{"formula": "a shorted capacitor of monoclinic (P21/c) HfO2 (001) between Pt(110) electrodes", "case": "8 cation planes thick, clamped to the polar phase's lattice, twofold axis a along the polar phase's long axis, fcc Pt strained to fit the film, abrupt single-domain model, at the wider of its two interfaces", "xc": "r²SCAN+rVV10", "remark": "not checked against measurements; the electrode is strained by up to 6.2%; an electrode reconstructed", "surface density of contacts between the film's O and the electrode's Pt [per nm²]": 7.6, "smallest interatomic separation between film-side O and electrode-side Pt [Å]": 2.06, "mean contact distance d(O_film–Pt_electrode) [Å]": 2.13, "surface density of contacts between the film's Hf and the electrode's Pt [per nm²]": 19.1, "smallest interatomic separation between film-side Hf and electrode-side Pt [Å]": 2.66, "mean contact distance d(Hf_film–Pt_electrode) [Å]": 3.19}
{"formula": "aqueous conversion of [Bi(NH2OH)2(H2O)6]³⁺ (distorted dodecahedral, singlet, ligand bound by 2 O on N, protonated at amine N ×2) to [Bi(NH2OH)2(H2O)4]³⁺ (octahedral, singlet, ligand bound by 2 O on N, protonated at amine N ×2)", "case": "balanced by liquid water; ligand, in any protonation state: hydroxylamine", "xc": "LC-ωPBE-D3(BJ)/SMD//B3LYP-D4 with no outer waters", "remark": "not checked against measurements", "ΔG° at 25 °C [kJ mol⁻¹]": -10.7}
{"formula": "hydroxylated monoclinic ZrO2(-111) with 4.5×10¹⁴ cm⁻² bridging OH groups", "case": "reaction (O)2Zr(NEtMe)2* + H2O → (O)2Zr(NEtMe)(OH)* + HNEtMe (co-reactant's ligand exchange; following O-H* + Zr(NEtMe)4 → O-Zr(NEtMe)3* + HNEtMe and then O-H* + O-Zr(NEtMe)3* → (O)2Zr(NEtMe)2* + HNEtMe; the grafted Zr is bonded to four O of the surface), 1.33 nm² surface cell", "xc": "HSE06-D3(BJ)//r²SCAN+rVV10", "remark": "r2SCAN+rVV10 missed its lab check on barriers; the path ends above the lowest product, and the step's own rise may be far lower; the reference surface relaxed to a lower form", "ΔE‡_overall, largest rise from any state to a subsequent one, desorption step included [eV]": 2.28}
{"formula": "hydroxylated bixbyite In2O3(111) (3.4 bridging OH per nm²) with adsorbed C2H6", "case": "not dissociated, surface concentration 0.56E14 cm-2", "xc": "r²SCAN+rVV10", "remark": "not checked against measurements", "adsorption energy (negative if bound) [eV]": -0.39}
{"formula": "amorphous phase of In-Ga-Zn-O with 3:1:1 cation stoichiometry", "case": "O atom (bonded to 4 In; 3.26 Å from the defect) at an O vacancy holding two H (charge 0; as two H on metals; the missing O was bonded to 4 In; nearest metals In at 2.1 Å, In at 2.2 Å, In at 2.4 Å, In at 2.6 Å and In at 3.8 Å)", "xc": "HSE06 on r²SCAN geometries", "remark": "such values missed their lab check; a learned potential made the glass; the structure isn't a minimum in HSE06", "C_Q(¹⁷O) [MHz]": -1.99}
{"formula": "homogeneous gas-phase protolytic reaction between AlH(CH3)I and HI producing AlHI2 and CH4", "xc": "transition-state theory with Eckart tunneling on CCSD(T)//ωB97X-D3(BJ)", "remark": "the same calculation in ωB97M-V missed its lab check on rates; its basis overbinds saddles with such heavy atoms, so the barrier is probably too low", "base-10 logarithm of the limiting high-pressure rate constant k∞ in cm³ molecule⁻¹ s⁻¹ at 100 °C": -16.5, "base-10 logarithm of the limiting high-pressure rate constant k∞ in cm³ molecule⁻¹ s⁻¹ at 200 °C": -15.8, "base-10 logarithm of the limiting high-pressure rate constant k∞ in cm³ molecule⁻¹ s⁻¹ at 300 °C": -15.4, "base-10 logarithm of the limiting high-pressure rate constant k∞ in cm³ molecule⁻¹ s⁻¹ at 400 °C": -15.0}
{"formula": "SiF4(ads) on Mo5Si3(110) with Si termination", "xc": "detailed balance with unit sticking on optB88-vdW//rev-vdW-DF2", "remark": "the same calculation in rev-vdW-DF2 missed its lab check on binding energies", "log10 of the desorption rate constant in s⁻¹ at 200 °C": 12.1, "log10 of the desorption rate constant in s⁻¹ at 300 °C": 12.4, "log10 of the desorption rate constant in s⁻¹ at 400 °C": 12.7}
{"formula": "Si(110) surface with all other sites capped by H", "case": "band of the bend of GeH bonded to Ge and two Si (2 modes per cell) at the reacting site after the step GeH4(g) → GeH3* + H* (at two bonded surface atoms (bare Ge and bare Ge)), cell area 1.3 nm²", "xc": "rev-vdW-DF2", "remark": "the product may have lower forms", "intensity-weighted mean harmonic frequency [cm-1]": 556}
{"formula": "cadmium telluride (CdTe)", "case": "tellurium divacancy, charge +2, atom: Cd with 3 Te at 2.74 to 2.78 Å, 3.6 Å from the defect", "xc": "HSE06 ΔSCF on r²SCAN geometries", "remark": "such values missed their lab check, which had only other elements", "ΔBE(Cd 3d) vs. defect-free bulk [eV]": 1.02}
{"formula": "In-Zn-O in the amorphous phase (In:Zn at. ratio 1:2)", "case": "Zn atom (bonded to 4 O; 3.59 Å from the defect) at an O vacancy (charge +2; the missing O was bonded to 1 In and 3 Zn; nearest metals Zn at 2.5 Å, In at 2.8 Å, Zn at 2.9 Å, Zn at 3.0 Å and Zn at 3.1 Å)", "xc": "HSE06 on r²SCAN geometries", "remark": "such values missed their lab check; a learned potential made the glass", "⁶⁷Zn quadrupolar coupling constant C_Q [MHz]": 17.0}
{"formula": "uncovered (111) face of copper", "case": "C atom (in CH3; bonded to 3 H, and to 3 Cu of the surface) of the adsorbed product of the step InMe3 → InMe2* + Me*, adsorbed at a surface density of 1.14 × 10¹⁴ per cm²", "xc": "r²SCAN ΔSCF on r²SCAN+rVV10 geometries", "remark": "not checked against measurements; the product may have lower forms", "C 1s CLS (ref.: C bonded to 3 H and In in InMe3 gas, WF of adsorbate-free surface added) [eV]": -0.91, "initial-state part of the C 1s shift (relative to C bonded to 3 H and In in gaseous InMe3, after adding the adsorbate-free surface's work function) [eV]": 1.89, "final-state (screening) part of the C 1s shift (relative to C bonded to 3 H and In in gaseous InMe3, after adding the adsorbate-free surface's work function) [eV]": -2.80}
{"formula": "gaseous MoH(CO)4", "case": "name: tetracarbonylhydridomolybdenum", "xc": "binary-encounter-Bethe (BEB) theory on Hartree-Fock orbitals with an ωB97M-V threshold", "remark": "not checked against measurements; its ionization threshold is unsure", "total cross section for ionization by electron impact at 10 eV [Å²]": 0.530}